Relaxed structures from a DFT study of Sc on La's site in La2O3 (P-3m1)

They can include metastable forms and reference structures, such as a clean host or a free molecule. Learned potentials proposed many of the starting structures, and made any amorphous part.

A periodic cell (La47O72Sc, charge -1, net moment 1 μB), relaxed in HSE06:
120
Lattice="0 13.6321 0 11.8057 -6.816 0 0 -6.816 -12.254" pbc="T T T"
O 5.902 -10.22 -12.248
O 4.115 -6.943 -12.15
O 7.887 -6.848 -12.222
O 9.859 -3.414 -12.243
O 1.947 -3.192 -12.167
O 11.616 -0.09 -12.187
O 3.943 0.041 -12.233
O 7.879 0.027 -12.222
La 3.929 -4.553 -10.794
La 0.013 -4.548 -10.783
La 1.972 -1.146 -10.765
La 5.899 -1.127 -10.752
La 9.841 -1.127 -10.754
La 1.982 5.699 -10.789
La 5.898 -7.943 -10.743
La 9.836 -7.95 -10.742
La 7.863 -4.558 -10.745
La 11.79 -4.529 -10.742
La 3.954 2.278 -10.731
La 7.878 2.252 -10.721
O 7.902 -9.117 -10.075
O 11.781 -9.094 -10.077
O 1.972 -5.674 -10.131
O 5.907 -5.666 -10.059
O 9.836 -5.681 -10.088
O 3.958 -2.275 -10.088
O 7.846 -2.291 -10.101
O 5.909 1.136 -10.064
O 1.969 1.185 -10.103
O 9.836 1.158 -10.05
O 0.02 4.536 -10.08
O 3.922 4.53 -10.053
O 5.912 -7.956 -8.263
O 9.832 -7.945 -8.304
O 0.015 -4.553 -8.312
O 3.927 -4.547 -8.324
O 7.869 -4.544 -8.293
O 11.796 -4.547 -8.307
O 1.965 -1.127 -8.312
O 5.912 -1.14 -8.309
O 9.833 -1.138 -8.294
O 3.947 2.269 -8.281
O 7.867 2.269 -8.259
O 1.967 5.706 -8.328
La 11.801 -9.099 -7.672
La 9.83 -5.681 -7.651
La 3.934 -2.272 -7.677
La 7.873 -2.27 -7.661
La 1.972 1.146 -7.669
La 0.016 4.549 -7.672
La 1.978 7.957 -7.668
La 5.89 -5.677 -7.641
La 5.904 1.115 -7.628
La 9.849 1.139 -7.636
La 7.885 4.545 -7.639
La 3.914 4.556 -7.65
O 3.932 -0.041 -6.163
O 1.927 3.438 -6.183
O 7.928 -6.798 -6.115
O 1.968 -3.374 -6.131
O 5.878 -3.42 -6.119
O 9.862 -3.433 -6.118
O 0.009 0.014 -6.13
O 7.858 -0.042 -6.125
O 11.8 -0.004 -6.116
O 5.877 3.383 -6.078
O 9.894 3.435 -6.141
O 3.894 6.84 -6.144
La 11.796 -4.525 -4.677
La 1.979 -1.143 -4.681
La 9.86 -7.938 -4.613
La 7.88 -4.576 -4.599
La 3.937 -4.545 -4.603
La 5.903 -1.186 -4.619
La 9.833 -1.136 -4.603
La 4.012 2.315 -4.605
La 7.808 2.276 -4.556
La 11.791 2.297 -4.6
La 5.89 5.616 -4.558
La 1.929 5.712 -4.619
O 7.884 -2.298 -3.957
O 5.875 1.04 -3.975
O 1.976 1.149 -4.041
O 9.836 1.137 -3.963
O 3.843 4.571 -3.98
O 7.925 4.564 -3.977
O 5.9 7.939 -3.963
O 1.958 7.981 -3.953
O 9.879 -5.658 -3.934
O 3.892 -2.263 -3.937
O 11.795 -2.304 -3.939
O 0.043 11.385 -3.935
O 7.89 -4.555 -2.166
O 5.917 -1.155 -2.187
O 9.856 -1.156 -2.165
O 1.961 -0.889 -2.15
O 0.2 2.154 -2.155
O 1.967 5.704 -2.184
O 9.816 5.669 -2.184
O 0.007 9.116 -2.162
O 3.934 9.118 -2.167
O 3.665 2.115 -2.101
O 7.911 2.208 -2.141
O 5.883 5.736 -2.139
Sc 1.932 1.125 -2.038
La 3.938 4.479 -1.553
La 7.814 4.498 -1.558
La 9.879 -5.702 -1.504
La 7.876 -2.275 -1.521
La 3.922 -2.21 -1.508
La 9.868 1.119 -1.512
La 5.848 1.162 -1.548
La 0.051 4.508 -1.509
La 1.977 7.964 -1.521
La 5.899 7.978 -1.51
La 0 11.413 -1.506
O 1.975 10.338 -0.062
O 9.916 -3.464 -0.049
O 5.844 3.357 -0.026
O 0.007 6.814 -0.01

A periodic cell (La47O72Sc), relaxed in HSE06:
120
Lattice="0 13.6321 0 11.8057 -6.816 0 0 -6.816 -12.254" pbc="T T T"
O 4.136 -6.922 -12.174
O 1.968 -3.176 -12.181
O 11.605 -0.106 -12.174
La 0.008 -4.551 -10.782
La 3.927 -4.551 -10.782
La 1.968 -1.149 -10.75
La 1.968 5.697 -10.787
La 5.897 -7.943 -10.742
La 9.848 -7.948 -10.744
La 7.863 -4.555 -10.737
La 11.789 -4.529 -10.746
La 5.893 -1.132 -10.744
La 9.844 -1.127 -10.742
La 3.953 2.287 -10.746
La 7.878 2.261 -10.737
O 7.904 -9.109 -10.095
O 11.783 -9.096 -10.071
O 1.968 -5.675 -10.131
O 5.908 -5.657 -10.056
O 9.834 -5.679 -10.092
O 3.958 -2.28 -10.071
O 7.837 -2.294 -10.095
O 5.907 1.137 -10.092
O 1.968 1.182 -10.116
O 9.834 1.159 -10.056
O 0.015 4.534 -10.071
O 3.921 4.534 -10.071
O 5.913 -7.951 -8.275
O 9.832 -7.946 -8.302
O 0.012 -4.553 -8.306
O 3.924 -4.553 -8.306
O 7.872 -4.543 -8.283
O 11.799 -4.546 -8.303
O 1.968 -1.127 -8.294
O 5.909 -1.13 -8.302
O 9.828 -1.135 -8.275
O 3.942 2.27 -8.302
O 7.869 2.273 -8.283
O 1.968 5.701 -8.324
La 11.8 -9.096 -7.664
La 3.942 -2.28 -7.664
La 7.862 -2.273 -7.652
La 1.968 1.146 -7.684
La 7.879 4.543 -7.652
La 0.012 4.554 -7.664
La 3.923 4.554 -7.664
La 1.968 7.951 -7.661
La 5.894 -5.672 -7.646
La 9.836 -5.683 -7.648
La 5.906 1.133 -7.648
La 9.847 1.144 -7.646
O 1.968 3.423 -6.155
O 7.904 -6.81 -6.096
O 11.797 -6.808 -6.128
O 1.968 -3.38 -6.114
O 5.879 -3.395 -6.123
O 9.862 -3.432 -6.103
O 3.945 0.008 -6.128
O 7.837 0.006 -6.096
O 5.879 3.384 -6.102
O 9.863 3.421 -6.123
O 0.017 6.802 -6.11
O 3.919 6.802 -6.11
La 11.786 -4.533 -4.67
La 1.968 -1.147 -4.676
La 3.955 2.283 -4.67
La 9.838 -7.949 -4.614
La 7.884 -4.558 -4.595
La 3.935 -4.528 -4.596
La 5.903 -1.133 -4.614
La 9.848 -1.142 -4.599
La 7.858 2.258 -4.595
La 1.968 5.691 -4.615
La 5.893 5.674 -4.599
La 0 9.104 -4.596
O 7.878 -2.281 -3.962
O 1.968 1.143 -4.037
O 9.841 1.135 -3.953
O 7.864 4.535 -3.962
O 1.968 7.968 -3.952
O 5.9 7.951 -3.953
O 9.873 -5.661 -3.932
O 3.899 -2.249 -3.939
O 5.868 1.155 -3.932
O 0.002 4.51 -3.94
O 3.933 4.51 -3.94
O 0.037 11.383 -3.938
O 7.888 -4.556 -2.163
O 5.917 -1.144 -2.203
O 9.852 -1.149 -2.165
O 7.854 2.26 -2.163
O 1.968 5.702 -2.201
O 5.889 5.667 -2.166
O 9.824 5.672 -2.203
O 0 9.112 -2.161
O 3.936 9.112 -2.161
O 1.968 -0.873 -2.145
O 0.22 2.149 -2.144
O 3.716 2.149 -2.144
Sc 1.968 1.143 -2.038
La 9.889 -5.699 -1.505
La 7.874 -2.279 -1.527
La 3.924 -2.215 -1.51
La 5.852 1.117 -1.506
La 9.84 1.134 -1.518
La 0.042 4.513 -1.509
La 3.894 4.513 -1.51
La 7.867 4.537 -1.527
La 1.968 7.964 -1.523
La 5.902 7.95 -1.518
La 0.011 11.417 -1.509
O 9.923 -3.463 -0.056
O 5.818 3.353 -0.056
O 1.968 10.34 -0.066
O 5.899 -3.401 -0.005
O 7.857 -0.002 -0.002
O 11.803 -0.008 -0.011
O 9.842 3.416 -0.005
O 3.938 6.808 -0.011
O 7.884 6.814 -0.002

A periodic cell (La47O72Sc, charge +1, net moment 1 μB), relaxed in HSE06:
120
Lattice="0 13.6321 0 11.8057 -6.816 0 0 -6.816 -12.254" pbc="T T T"
O 9.838 -3.408 -12.244
O 1.968 -3.336 -12.199
O 5.903 3.408 -12.244
O 4.15 -6.901 -12.137
O 11.591 -0.086 -12.137
La 11.759 -11.443 -10.751
La 3.982 -4.628 -10.752
La 1.967 5.693 -10.772
La 5.916 -7.952 -10.726
La 9.866 -7.966 -10.747
La 7.886 -4.558 -10.727
La 11.781 -4.508 -10.739
La 5.875 -1.15 -10.747
La 9.825 -1.136 -10.726
La 1.967 -1.039 -10.719
La 3.96 2.308 -10.739
La 7.855 2.258 -10.727
O 7.919 -9.113 -10.085
O 1.968 -5.677 -10.122
O 9.851 -5.69 -10.093
O 0.046 -2.314 -10.135
O 3.888 -2.314 -10.136
O 7.822 -2.296 -10.085
O 5.89 1.126 -10.093
O 1.968 1.184 -10.107
O 0.005 4.542 -10.061
O 3.931 4.542 -10.061
O 5.942 -5.674 -10.032
O 9.799 1.142 -10.032
O 11.798 -11.392 -8.306
O 5.93 -7.958 -8.251
O 9.872 -7.965 -8.324
O 3.943 -4.576 -8.307
O 7.893 -4.544 -8.271
O 1.967 -1.098 -8.317
O 5.869 -1.149 -8.325
O 9.811 -1.142 -8.251
O 0.001 2.281 -8.296
O 3.935 2.281 -8.296
O 7.848 2.272 -8.271
O 1.968 5.696 -8.315
La 0.014 -2.303 -7.678
La 3.921 -2.304 -7.679
La 1.968 1.161 -7.65
La 0.002 4.563 -7.653
La 3.934 4.563 -7.653
La 1.968 7.943 -7.653
La 5.919 -5.675 -7.622
La 9.854 -5.695 -7.646
La 7.833 -2.277 -7.649
La 5.887 1.121 -7.646
La 9.822 1.14 -7.622
La 7.907 4.539 -7.648
O 1.968 -3.369 -6.157
O 7.942 -6.811 -6.093
O 5.868 -3.389 -6.138
O 9.878 -3.442 -6.069
O 0.003 0.018 -6.12
O 3.932 0.018 -6.121
O 7.799 0.005 -6.094
O 1.967 3.421 -6.11
O 5.863 3.374 -6.069
O 9.873 3.427 -6.138
O 0.017 6.797 -6.098
O 3.918 6.798 -6.098
La 11.793 -4.516 -4.661
La 1.968 -1.15 -4.675
La 3.948 2.3 -4.661
La 9.854 -7.944 -4.606
La 7.911 -4.551 -4.588
La 3.946 -4.537 -4.592
La 5.887 -1.128 -4.606
La 9.827 -1.136 -4.613
La 7.831 2.266 -4.588
La 11.795 2.279 -4.592
La 1.968 5.686 -4.598
La 5.914 5.68 -4.613
O 7.865 -2.276 -3.96
O 1.968 1.138 -4.016
O 9.825 1.142 -3.961
O 7.877 4.54 -3.96
O 5.916 7.959 -3.961
O 9.904 -5.651 -3.897
O 3.892 -2.259 -3.934
O 11.786 -2.289 -3.919
O 5.838 1.165 -3.898
O 3.955 4.527 -3.92
O 1.968 7.962 -3.942
O 0.044 11.373 -3.934
O 7.894 -4.55 -2.16
O 5.901 -1.142 -2.19
O 9.829 -1.132 -2.172
O 7.847 2.267 -2.16
O 11.799 2.29 -2.153
O 1.968 5.67 -2.157
O 5.912 5.684 -2.172
O 9.841 5.674 -2.189
O 3.942 9.107 -2.153
O 1.968 -0.897 -2.126
O 0.267 2.189 -2.053
O 3.67 2.188 -2.055
Sc 1.968 1.117 -2.032
La 9.889 -5.695 -1.484
La 7.856 -2.272 -1.521
La 11.772 -2.251 -1.529
La 3.921 -2.225 -1.505
La 5.853 1.121 -1.485
La 9.82 1.151 -1.519
La 7.885 4.544 -1.521
La 3.969 4.565 -1.529
La 1.968 7.962 -1.522
La 5.921 7.967 -1.519
La 0.015 11.407 -1.505
O 9.903 -3.451 -0.051
O 5.838 3.365 -0.051
O 7.856 0 -0.006
O 0.015 6.789 -0.007
O 3.921 6.79 -0.008
O 7.885 6.816 -0.006
O 1.968 10.327 -0.047

A periodic cell (La47O72Sc), relaxed in HSE06:
120
Lattice="0 13.6321 0 11.8057 -6.816 0 0 -6.816 -12.254" pbc="T T T"
O 5.899 -10.218 -12.252
O 9.843 -3.402 -12.252
O 4.137 -6.924 -12.167
O 7.858 -6.82 -12.25
O 1.968 -3.178 -12.173
O 11.605 -0.108 -12.167
O 7.885 -0.004 -12.249
La 0.009 -4.553 -10.774
La 3.928 -4.553 -10.774
La 1.968 5.696 -10.78
La 9.849 -7.95 -10.737
La 5.898 -7.944 -10.735
La 7.864 -4.557 -10.73
La 11.79 -4.53 -10.739
La 1.968 -1.15 -10.743
La 5.894 -1.134 -10.737
La 9.845 -1.128 -10.735
La 3.953 2.286 -10.739
La 7.879 2.259 -10.73
O 7.905 -9.111 -10.088
O 11.784 -9.098 -10.063
O 1.968 -5.677 -10.124
O 9.835 -5.681 -10.085
O 3.959 -2.282 -10.064
O 7.838 -2.295 -10.088
O 5.908 1.136 -10.085
O 1.968 1.18 -10.109
O 0.016 4.532 -10.063
O 3.921 4.532 -10.063
O 5.908 -5.658 -10.049
O 9.835 1.158 -10.049
O 5.914 -7.953 -8.268
O 9.833 -7.948 -8.295
O 0.013 -4.555 -8.299
O 3.924 -4.555 -8.298
O 7.873 -4.544 -8.277
O 11.8 -4.548 -8.295
O 1.968 -1.129 -8.286
O 5.91 -1.132 -8.295
O 9.829 -1.136 -8.268
O 3.943 2.269 -8.295
O 7.87 2.272 -8.277
O 1.968 5.7 -8.317
La 11.8 -9.098 -7.657
La 3.942 -2.282 -7.657
La 1.968 1.144 -7.677
La 0.013 4.552 -7.657
La 3.924 4.552 -7.657
La 1.968 7.95 -7.654
La 5.895 -5.674 -7.639
La 9.836 -5.685 -7.641
La 7.863 -2.275 -7.645
La 5.906 1.131 -7.641
La 9.848 1.142 -7.639
La 7.879 4.542 -7.645
O 7.905 -6.812 -6.089
O 11.797 -6.809 -6.121
O 1.968 -3.382 -6.107
O 5.879 -3.396 -6.116
O 9.863 -3.434 -6.096
O 3.946 0.007 -6.121
O 7.838 0.004 -6.089
O 1.968 3.421 -6.148
O 5.88 3.382 -6.096
O 9.863 3.42 -6.116
O 0.017 6.801 -6.103
O 3.92 6.801 -6.103
La 11.787 -4.534 -4.664
La 1.969 -1.148 -4.669
La 3.956 2.282 -4.664
La 9.839 -7.951 -4.607
La 7.884 -4.559 -4.588
La 3.936 -4.53 -4.589
La 5.904 -1.135 -4.607
La 9.849 -1.144 -4.592
La 7.858 2.257 -4.588
La 1.969 5.689 -4.608
La 5.894 5.672 -4.592
La 0.001 9.102 -4.589
O 7.878 -2.283 -3.954
O 1.969 1.142 -4.03
O 7.864 4.533 -3.954
O 9.874 -5.663 -3.925
O 3.899 -2.251 -3.932
O 9.842 1.133 -3.945
O 5.869 1.153 -3.925
O 0.003 4.509 -3.933
O 3.934 4.509 -3.933
O 5.901 7.949 -3.945
O 1.968 7.967 -3.945
O 0.037 11.381 -3.932
O 7.888 -4.558 -2.156
O 9.853 -1.151 -2.159
O 5.918 -1.146 -2.196
O 7.854 2.258 -2.156
O 1.969 5.7 -2.194
O 5.89 5.666 -2.159
O 9.825 5.67 -2.196
O 0.001 9.111 -2.153
O 3.936 9.11 -2.153
O 1.969 -0.875 -2.138
O 0.221 2.147 -2.137
O 3.716 2.148 -2.137
Sc 1.969 1.141 -2.031
La 9.89 -5.7 -1.498
La 7.875 -2.28 -1.52
La 3.925 -2.217 -1.503
La 5.853 1.116 -1.498
La 9.84 1.133 -1.511
La 0.043 4.511 -1.502
La 3.895 4.511 -1.503
La 7.868 4.536 -1.52
La 5.903 7.949 -1.511
La 1.968 7.962 -1.516
La 0.012 11.415 -1.503
O 1.968 10.338 -0.058
O 9.924 -3.464 -0.049
O 11.804 -0.011 -0.005
O 5.818 3.352 -0.049
O 3.939 6.805 -0.005

A periodic cell (La47O72Sc), relaxed in HSE06:
120
Lattice="0 13.6321 0 11.8057 -6.816 0 0 -6.816 -12.254" pbc="T T T"
O 4.137 -6.924 -12.174
O 1.968 -3.177 -12.182
O 11.604 -0.107 -12.174
La 0.008 -4.553 -10.781
La 3.928 -4.553 -10.782
La 1.968 -1.15 -10.75
La 1.968 5.696 -10.787
La 5.897 -7.944 -10.742
La 9.847 -7.95 -10.744
La 7.863 -4.557 -10.737
La 11.789 -4.53 -10.746
La 5.893 -1.134 -10.744
La 9.844 -1.128 -10.742
La 3.953 2.285 -10.745
La 7.878 2.259 -10.737
O 7.904 -9.111 -10.094
O 11.783 -9.097 -10.071
O 1.968 -5.676 -10.131
O 5.908 -5.658 -10.056
O 9.834 -5.68 -10.092
O 3.958 -2.281 -10.071
O 7.837 -2.295 -10.094
O 5.907 1.136 -10.091
O 1.968 1.181 -10.116
O 9.834 1.158 -10.056
O 0.015 4.533 -10.071
O 3.921 4.532 -10.07
O 5.913 -7.952 -8.275
O 9.832 -7.948 -8.302
O 0.012 -4.555 -8.306
O 3.924 -4.555 -8.306
O 7.872 -4.544 -8.283
O 11.799 -4.547 -8.303
O 1.968 -1.128 -8.294
O 5.909 -1.132 -8.302
O 9.828 -1.136 -8.275
O 3.942 2.269 -8.302
O 7.869 2.272 -8.283
O 1.968 5.7 -8.324
La 11.8 -9.097 -7.664
La 3.942 -2.281 -7.664
La 7.863 -2.274 -7.652
La 1.968 1.145 -7.684
La 7.879 4.542 -7.652
La 0.012 4.553 -7.664
La 3.923 4.553 -7.664
La 1.968 7.95 -7.662
La 5.894 -5.673 -7.646
La 9.836 -5.684 -7.648
La 5.906 1.131 -7.647
La 9.848 1.143 -7.646
O 1.967 3.422 -6.155
O 7.904 -6.811 -6.095
O 11.796 -6.809 -6.129
O 1.968 -3.381 -6.114
O 5.879 -3.396 -6.122
O 9.863 -3.434 -6.103
O 3.945 0.007 -6.128
O 7.837 0.004 -6.095
O 5.879 3.382 -6.103
O 9.863 3.42 -6.123
O 0.017 6.801 -6.11
O 3.918 6.801 -6.11
La 11.786 -4.533 -4.67
La 1.968 -1.148 -4.676
La 3.955 2.282 -4.67
La 9.838 -7.95 -4.614
La 7.884 -4.559 -4.595
La 3.936 -4.53 -4.596
La 5.904 -1.135 -4.614
La 9.848 -1.143 -4.599
La 7.858 2.257 -4.595
La 1.968 5.69 -4.615
La 5.893 5.672 -4.599
La 0 9.103 -4.596
O 7.878 -2.282 -3.961
O 1.968 1.142 -4.037
O 9.841 1.134 -3.952
O 7.864 4.534 -3.962
O 5.9 7.949 -3.952
O 1.968 7.967 -3.952
O 9.874 -5.662 -3.932
O 3.899 -2.25 -3.938
O 5.868 1.153 -3.932
O 0.002 4.509 -3.939
O 3.934 4.509 -3.94
O 0.037 11.382 -3.938
O 7.888 -4.558 -2.163
O 5.918 -1.146 -2.203
O 9.852 -1.15 -2.166
O 7.853 2.258 -2.163
O 1.968 5.701 -2.201
O 5.889 5.666 -2.166
O 9.824 5.671 -2.203
O 0 9.111 -2.16
O 3.936 9.111 -2.16
O 1.968 -0.874 -2.145
O 0.22 2.148 -2.144
O 3.716 2.148 -2.144
Sc 1.968 1.142 -2.038
La 9.89 -5.7 -1.505
La 7.874 -2.28 -1.527
La 3.924 -2.216 -1.509
La 5.852 1.115 -1.506
La 9.84 1.133 -1.518
La 0.042 4.512 -1.509
La 3.893 4.511 -1.51
La 7.868 4.536 -1.527
La 5.902 7.949 -1.518
La 1.968 7.963 -1.523
La 0.012 11.416 -1.509
O 9.923 -3.464 -0.057
O 5.818 3.352 -0.054
O 1.968 10.34 -0.067
O 5.9 -3.402 -0.004
O 7.858 -0.003 -0.002
O 11.803 -0.01 -0.012
O 9.842 3.414 -0.005
O 3.939 6.807 -0.011
O 7.884 6.813 -0.002
